We ran GGA-PBEsol on As2CuP2Pd5 (space group Fmm2, orthorhombic) and found that its density of states within about 0.2 eV of the Fermi level is 0.606 states/eV per atom.